Ga4SiSe4 (I-4) by HSEsol → theoretical band-gap energy 2.36 eV
YSiHBrF3 (Pm, monoclinic) by DFT-HSE06 → theoretical band-gap energy 3.72 eV